Compound  Space group  System  Method  Remark  Result
HfSc4N5  Immm  -  PET-OMAD-S (machine-learned potential)  without LO-TO splitting  maximum zone-center phonon frequency (no LO-TO splitting) 581 1/cm
L21 AlFeCo2  -  Li at the Fe position (Li_{Fe}), 1 in 8  HSE  -  electronic density of states near the Fermi level (within about 0.4 eV) 0.197 states/eV per atom; spin polarization near the Fermi level 22.93 %; total magnetization of the cell 45 μB; highest spin moment of any atom 3.276 μB
Mo2WGe3Si3  Cm  neutral Mo vacancy defect (v_{Mo}) (next to 6 Ge and 4 Si), 27-atom cell, from the pure elements  GGA-PBEsol  -  E_form 2.89 eV
Nb48Te15Br  Pm-3  -  MS-PBEl  -  electronic density of states near the Fermi level (within about 0.4 eV) 0.532 states/eV per atom
wadsleyite (dimagnesium silicate)  -  Cd at the Si position (Cd_{Si}), 1 in 8  r²SCAN  -  total magnetization of the cell 2 μB; highest spin moment of any atom 0.453 μB
ordered Cd0.25Zn0.5Hg0.25Se  I-4  -  LDA  -  bulk elastic modulus 66 GPa
Ag2AlTe3  Cc  (010) surface, 13.3 Å film  r²SCAN  -  mean nearest-neighbor separation 2.639 Å; vertical distance between the film's topmost and bottommost nuclei 11.90 Å; smallest interatomic separation 2.542 Å
KAuSe  Cmcm  Mg substituting for Au, 1 in 8  optB88-vdW  -  calculated largest spacing between adjacent energy levels near the Fermi level 0.889 eV; calculated gap between the highest occupied and lowest unoccupied levels 0.000 eV
InSbTe3  Pnma  nanosheet, 3 layers  HISS  -  conduction band minimum below the vacuum level 4.36 eV
CdZn5S2SeTe3  Cm  -  OFR2  -  ΔHf -0.63 eV/atom
Sr3Ba3S2Te2Se2  P2/m  -  GGA-PBEsol  -  conduction-band effective mass 0.36 m0
A15 PdV3  -  Au at the Pd position (Au_{Pd}), 1 in 8  GGA-PBEsol  -  electronic density of states near the Fermi level (within about 0.4 eV) 1.343 states/eV per atom
Y2MnGa3  P63/mmc  (10-10) surface, 4.8 Å film  MACE-MPA-0 (machine-learned potential)  -  γ_surf 1.02 J m⁻²
SnHf4S10  C2/m  nanosheet, 1 layer  r2SCAN+D3(BJ)  -  conduction-band effective mass 0.44 m0
Zn2HgSe2Te  P3m1  -  MACE-MPA-0 (machine-learned potential)  -  bulk elastic modulus 45 GPa
Cu3CaS3  R-3  neutral Cu on the S site (Cu_{S}), 28-atom cell  HSE  -  electronic density of states near the Fermi level (within about 0.4 eV) 0.412 states/eV per atom
In6Te2SeS12  I4/m  -  PET-OMat-S (machine-learned potential)  -  In2TeS4–In2SeS4 mixing energy (I4/m endmembers as reference) 2.918 meV/atom
Ni2PdPtFe2(101)  P4/mmm  7.7 Å film  LDA  -  electronic density of states near the Fermi level (within about 0.2 eV) 1.081 states/eV per atom; spin polarization near the Fermi level -62.40 %; highest spin moment of any atom 3.057 μB
thallium tetracyanoborate (TlBC4N4)  C2/c  neutral interstitial Ar atom (Ar_{i}), 40-atom cell  HSE  -  maximum host-atom displacement 0.635 Å
CaAl2Si2-type Mg2BaAs2(11-20)  -  6.7 Å film  HSE  -  calculated electronic band gap 1.28 eV
TaW3Mo4  Pmmm  V substituting for Mo (next to 8 W), 1 in 16  r2SCAN+SOC  -  electronic density of states near the Fermi level (within about 0.4 eV) 0.435 states/eV per atom
BiNiSe  -  (001)-oriented film, about 9 Å thick, with As for the outermost Bi  GGA-PBEsol  -  vacuum work function 4.74 eV
Sr3Mg9Zn2  Immm  neutral Sr vacancy (17-fold site), 42-atom cell, from the pure elements  r²SCAN  doubtful  E_form 1.55 eV
BaSiTe3(001)  P-1  7.9 Å film  LDA  -  IP 5.27 eV